{"compound": "CdP₂H₄", "space_group": "I-42d, no. 122", "method": "r2SCAN+rVV10", "density [g/cm^3]": 2.42, "E_hull (compound itself excluded from the hull) [meV/atom]": 11, "atomisation energy per atom [eV atom⁻¹]": 2.61}
{"compound": "silicon strained by +0.6% and containing 3×10¹⁴ boron atoms per cm³", "method": "effective-mass theory with HSE06 parameters and dopant level, in ionisation statistics", "dopant freeze-out temperature [K]": 58.2}
{"compound": "Lu₂SF₄", "space_group": "P4/mbm, no. 127", "method": "r2SCAN", "E_hull (compound itself excluded from the hull) [meV/atom]": 39}
{"compound": "Be₉Te₆Se₂Br₂", "space_group": "Cmm2, no. 35", "method": "r2SCAN+rVV10", "V/N [Å^3/atom]": 21.6}
{"compound": "VNa₂PN₄", "space_group": "I-4, no. 82", "system": "ion: Na, by: vacancy, directions: 3", "method": "r2SCAN (on a learned potential's structures, which DFT didn't relax again where its forces were small, with any size correction from that potential's own relaxations)", "Em (Na vacancy, 3D) [eV]": 0.20}
{"compound": "MoCuBa₂O₆", "space_group": "I4/mmm, no. 139", "method": "r2SCAN+U", "total magnetic moment per atom [μ_B/atom]": 0.00}
{"compound": "BMe2Cl, 100 °C", "method": "Our DFT code (PBE-D3)", "reaction energy on oxide [eV]": -0.37, "log10 selectivity towards oxide": -3.60, "log10 of the saturation exposure for the hole, in Pa·s": 1.38}
{"compound": "TaNa₃I₂F₆", "space_group": "P-3, no. 147", "system": "(01-12) slab, alternative termination", "method": "r2SCAN+rVV10", "remark": "may be polar", "surface energy γ [J m⁻²]": 0.65}
{"compound": "MoC electrode on the HfO₂/SiO₂ bilayer (1.8 nm/0.4 nm) with 2 N at the O plane and 2 Al at the cap plane", "method": "Our DFT code (r2SCAN)", "transistor threshold voltage VTH [V]": 0.195, "channel sheet carrier density [10¹²/cm²]": 10.5, "effective work function of the gate electrode (Φm,eff) [eV]": 4.39}
{"compound": "0.97-µm-thick Ga₃InP₄ doped at 1×10¹⁶ cm⁻³", "method": "PBEsol", "energy of formation from the binary constituents [meV/atom]": 21.0}
{"compound": "3C-SiC:NV⁻ (side C, strain ε = (+1.2%, +2%, −2%))", "method": "VASP (PBE)", "D_ZFS [MHz]": 1328, "E (ZFS) [MHz]": 548, "a_iso(¹³C) at C1 [MHz]": 41.3}
{"compound": "SnIrSb", "space_group": "F-43m, no. 216", "method": "r2SCAN", "total magnetic moment per atom [μ_B/atom]": 0.00}
{"compound": "ThN₂H₂", "space_group": "P2₁/m, no. 11", "system": "(10-1) slab", "method": "r2SCAN+rVV10", "E_vac − E_VBM [eV]": 4.00}
{"compound": "Rh₂Ba", "space_group": "P4₃32, no. 212", "method": "r2SCAN", "density [g/cm^3]": 7.56, "E_hull (compound itself excluded from the hull) [meV/atom]": -27, "atomisation energy per atom [eV atom⁻¹]": 4.49, "density of states at the Fermi level [per eV per atom]": 0.72}
{"compound": "SnGeS2", "space_group": "Cmc21", "method": "rev-vdW-DF2", "heat of formation [eV atom⁻¹]": -0.41}
{"compound": "rock-salt ZrN", "space_group": "Fm-3m, no. 225", "system": "(100) slab", "method": "r2SCAN+rVV10", "electron work function [eV]": 2.19, "measured": "ZrN (Fm-3m): work function = 3.9 eV"}
{"compound": "ScWReO8", "space_group": "P3m1", "method": "r2SCAN, averaged at 300 K", "average effective mass of holes [mₑ]": 7.20}
{"compound": "Ti4VHTe4", "space_group": "I4/m", "method": "r2SCAN", "density [g/cm^3]": 6.37, "atomisation energy per atom [eV atom⁻¹]": 4.21, "density of states at the Fermi level [per eV per atom]": 0.572}
{"compound": "Li2PdCl6", "space_group": "C2/m", "method": "HSE06", "calculated energy gap [eV]": 2.72}
{"compound": "CaPd3H", "space_group": "Pm-3m", "method": "r2SCAN", "heat of formation [eV atom⁻¹]": -0.52}
{"compound": "Cs3WO4F", "space_group": "I4/mcm", "method": "DD-r2SCANH with spin-orbit coupling", "calculated energy gap [eV]": 8.78}
{"compound": "ThP", "space_group": "Fm-3m, no. 225", "system": "(100) slab", "method": "r2SCAN", "dissociative adsorption barrier of gas-phase H₂ (r2SCAN) [eV]": 1.05, "r2SCAN E_act for H₂_ads dissociation [eV]": 1.19, "ETS(H₂ dissociation, r²SCAN) [eV]": 1.05, "r2SCAN-calculated energy of nondissociative adsorption of H₂ [eV]": -0.14, "final-state energy for H₂ dissociation onto adjacent sites (r2SCAN) [eV]": 0.74}
{"compound": "AcCuSn", "space_group": "P63/mmc", "method": "r2SCAN", "total magnetic moment per atom [μ_B/atom]": 0.00}
{"compound": "NiCoLa", "space_group": "Imma, no. 74", "method": "r2SCAN", "largest site-resolved magnetic moment [μ_B]": 1.51, "magnetization [T]": 0.00, "abs((N_↑ − N_↓)/(N_↑ + N_↓)) at EF [%]": 0.0, "energy by which FM order is favored over the best competing order [meV per magnetic atom]": -59}
{"compound": "MoNbSi₄", "space_group": "P6₄22, no. 181", "method": "r2SCAN", "density [g/cm^3]": 5.99, "E_hull (compound itself excluded from the hull) [meV/atom]": 28, "atomisation energy per atom [eV atom⁻¹]": 5.60, "density of states at the Fermi level [per eV per atom]": 0.25}
{"compound": "CaPd2Ge2", "space_group": "I4/mmm", "system": "(101) surface", "method": "r2SCAN+rVV10", "surface energy γ [J m⁻²]": 1.26}
{"compound": "LaBaF₅", "space_group": "R-3m, no. 166", "method": "r2SCAN", "V/N [Å^3/atom]": 16.2}
{"compound": "KPt", "space_group": "P63/mmc", "method": "PBE", "heat of formation [eV atom⁻¹]": -0.02}
{"compound": "B11 AuTi", "method": "r2SCAN+rVV10", "density [g/cm^3]": 12.22, "atomisation energy per atom [eV atom⁻¹]": 4.84, "density of states at the Fermi level [per eV per atom]": 0.50}
{"compound": "SrIF", "space_group": "P4/nmm, no. 129", "method": "vdW-DF3-opt2", "density [g/cm^3]": 4.95, "E_hull (compound itself excluded from the hull) [meV/atom]": -55}
{"compound": "Ru (10-11) twin with two Si", "method": "VASP (PBEsol)", "interfacial work of separation [J m⁻²]": 5.32, "GB embrittlement potency [eV per solute]": 0.754, "excess free volume per unit boundary area [Å]": 0.902}
{"compound": "Br|Si2|F at +2% strain with 25×10¹² electrons per cm²", "method": "Quantum ESPRESSO (PBE, charged gate)", "electric-field-induced change in Eg [meV]": 0}